First-principles data

amorphous InGaZnO4, O atom (bonded to 1 In, 1 Ga and 2 Zn; 3.82 Å from the defect) at interstitial H (charge -1; as a hydroxyl; nearest metals In at 2.4 Å, Zn at 2.5 Å, Ga at 2.6 Å, Zn at 2.9 Å and In at 3.0 Å)
functional: DFT (r2SCAN)
remark: such values missed their lab check; a learned potential made the glass; the structure isn't a minimum in HSE06; it may ionize in a larger cell; metals trap two of the electrons, and in HSE06 such forms are almost never as stable as charge +1
¹⁷O quadrupole coupling C_Q (eQV_zz/h): 2.92 MHz
quadrupolar asymmetry parameter η_Q: 0.33